Computed values

## tetragonal CaRh2Zn2 in P4/mbm
DFT (r2SCAN) results
principal component of the electric field gradient at the calcium site: 5.41 ×10²¹ V/m²
calcium electric field gradient (EFG) asymmetry parameter: 0.00
absolute value of eQV_zz/h at the calcium nucleus: 5.33 MHz
highest NQR transition frequency for Ca: 1.14 MHz
principal component of the electric field gradient at the rhodium site: -6.59 ×10²¹ V/m²
rhodium electric field gradient (EFG) asymmetry parameter: 0.55